At the r2SCAN+rVV10 level, the reaction Si-O + HF → Si-F + H-O of one molecule with one Si-O bond in Al2SiO5 glass (attack on Si in one SiO4 unit, breaking a representative 1.64 Å bond to the O that bridges 1 Si and 1 Al at 129°) (remark: this method missed its lab check on reaction energies; a learned potential made the glass; the search is unsure in glasses with a metal; the molecule splits at another bond first) shows an energy of the product minus that of the free molecule plus the empty glass of 0.11 eV.
According to RPBE//rev-vdW-DF2, the NH2NH* fragmentation step giving NH2* + NH* on an Mo(111) slab (remark: not checked against measurements) has a reaction energy relative to isolated adsorbed species, without coadsorbate interactions of -1.81 eV.
At the rev-vdW-DF2 level, *HCO → *CH + *O over Ru(10-15) (remark: not checked against measurements) shows a reaction energy relative to isolated adsorbed species, without coadsorbate interactions of -1.02 eV.
At the rev-vdW-DF2//r2SCAN+rVV10 level, the reaction [C4H10O3P]* + Ru(PhEt)(Et-chd) → [C4H10O3P]Ru(PhEt)* + Et-chd (Ru(PhEt)(Et-chd) = (1-ethyl-1,4-cyclohexadiene)(ethylbenzene)ruthenium) at a full inhibitor layer of butylphosphonic acid (bound by BuPO3H2 + OH* → PC4H10O3* + H2O; 3.4 per nm²), less one molecule per cell, on amorphous SiO2 surface with an OH density of 4.1 nm⁻² (supercell area of 1.45 nm²) (remark: not checked against measurements; a spectator ligand has slipped on or left its metal; one patch of a glass that a learned potential made; the separated products may be too high; the slab has a lower form) shows an E(separated products) − E(separated reactants) of 2.47 eV.
At the rev-vdW-DF2 level, the reaction CHNH2* → NH2* + CH* on Mo/Si-terminated tetragonal MoSi2(110) (remark: not checked against measurements) shows a reaction energy relative to isolated adsorbed species, without coadsorbate interactions of -1.42 eV.
According to RPBE//rev-vdW-DF2, *CH3I → *CH3 + *I over Cu(111) (remark: not checked against measurements) has a reaction energy relative to isolated adsorbed species, without coadsorbate interactions of -0.73 eV.
At the RPBE//rev-vdW-DF2 level, *CH3C(CH2)CH3 → *CH3C(CH)CH3 + *H over Rh(111) (remark: not checked against measurements) shows a reaction energy relative to isolated adsorbed species, without coadsorbate interactions of -0.12 eV.
At the rev-vdW-DF2 level, the reaction CH2NC(CH3)NCH* → CHNC(CH3)NCH* + H* on Al/Co-terminated CoAl(110) (remark: not checked against measurements) shows a reaction energy relative to isolated adsorbed species, without coadsorbate interactions of -0.34 eV.
At the r2SCAN on r2SCAN+rVV10 geometries level, the reaction Si-O + NH3 → Si-NH2 + H-O of one molecule with one Si-O bond in amorphous SiO2 with one OH group to six Si (modelled as Si36O75H6) (at one 1.61 Å bond picked as typical, with the attacked Si bonded to 4 O, and the leaving O to 2 Si at an angle of 134° to the bond) (remark: the same calculation in r2SCAN+rVV10 missed its lab check on reaction energies; the glass is a bond-switching model) shows an energy of the product minus that of the free molecule plus the empty glass of 1.27 eV.
At the r2SCAN+rVV10//rev-vdW-DF2 level, *SiHCl2 → *SiCl2 + *H on CoSi2(111) (Si-terminated) (remark: not checked against measurements) shows a reaction energy relative to isolated adsorbed species, without coadsorbate interactions of -0.36 eV.
At the RPBE//rev-vdW-DF2 level, the reaction acac* → CH3C(O)CHC(CH2)O* + H* on Al/Sc-terminated Al3Sc(111) (acac: acetylacetonate) (remark: not checked against measurements) shows a reaction energy relative to isolated adsorbed species, without coadsorbate interactions of 0.20 eV.
At the optB88-vdW//r2SCAN+rVV10 level, the reaction Mo(CO)6 → Mo(CO)5* + CO* at a full inhibitor layer of benzaldehyde (bound by benzaldehyde → C7H5O* + ½ H2; 2.0 per nm²) on pristine W(110) (supercell area of 1.48 nm²) (remark: not checked against measurements) shows a final-state energy with products adsorbed, relative to reactants at infinite separation of -1.44 eV.
At the RPBE//rev-vdW-DF2 level, loss of one H atom from adsorbed COH to the surface, forming CO* and H*, on Si-terminated TiSi2 (C54) (111) (remark: not checked against measurements) shows a reaction energy relative to isolated adsorbed species, without coadsorbate interactions of -1.22 eV.
At the optB88-vdW//rev-vdW-DF2 level, the reaction CH3CH2CH2* → CH3CHCH2* + H* on Ir(111) (remark: not checked against measurements) shows a reaction energy relative to isolated adsorbed species, without coadsorbate interactions of -0.31 eV.
At the optB88-vdW//r2SCAN+rVV10 level, the reaction F* + RuO4 → RuO4F* (bound by one of its O in the place of that F) on amorphous HfO2 with 6.7 F per nm² (1.19 nm² cell) (remark: not checked against measurements; one patch of a glass that a learned potential made; the slab has a lower form) shows a final-state energy with products adsorbed, relative to reactants at infinite separation of 0.47 eV.
At the r2SCAN+rVV10 level, the reaction Mo(cht)(CO)3 → Mo(cht)(CO)2* + CO (Mo(cht)(CO)3 = tricarbonyl(cycloheptatriene)molybdenum) on amorphous Si3N4 surface with 4.3 NH2 nm⁻² and 4.3 NH nm⁻² (supercell area of 1.16 nm²) (remark: not checked against measurements; its edge-sharing tetrahedra may be unusually reactive; one patch of a glass that a learned potential made; the slab has a lower form) shows a final-state energy with products adsorbed, relative to reactants at infinite separation of 0.01 eV, an E(separated products) − E(separated reactants) of 0.19 eV and a reaction energy for desorption of the gaseous product of 0.18 eV.